{"formula": "amorphous InGaZnO4", "case": "O atom (bonded to 3 In and 1 Ga; 2.92 Å from the defect) at interstitial H (charge +1; as a hydroxyl; nearest metals In at 2.5 Å, In at 2.7 Å, Ga at 2.7 Å, Ga at 2.9 Å and In at 3.1 Å)", "xc": "LAK on r2SCAN geometries", "remark": "such values missed their lab check; a learned potential made the glass", "quadrupole coupling C_Q of ¹⁷O [MHz]": -1.35}